Computed values

When the reaction Ru(C2H5)Cp(CO)2* + H* → RuCp(CO)2* + C2H6* on Ru(0001) precovered with 10.1 H per nm² (slab cell with a surface area of 1.59 nm²) is calculated with rev-vdW-DF2 (remark: this method missed its lab check on clean surfaces' barriers; the barrier may be too high, as the path starts above the reactants' lowest state; the search may have missed a lower arrangement of the layer; the clean surface's cell may differ in width), the energy of the transition state less that on the clean surface, both relative to the gas is 0.41 eV.
When the dissociation of adsorbed SiH<sub>4</sub> into adsorbed SiH<sub>3</sub> and H on (CH<sub>3</sub>)<sub>3</sub>CN-precovered Mo(110) (2.9 (CH<sub>3</sub>)<sub>3</sub>CN per nm²) (slab cell with a surface area of 1.75 nm²) is calculated with optB88-vdW//rev-vdW-DF2 (remark: the same calculation in rev-vdW-DF2 missed its lab check on clean surfaces' barriers; the clean surface's cell may differ in width; the clean surface's value is doubtful), the energy of the transition state less that on the clean surface, both relative to the gas is 0.36 eV.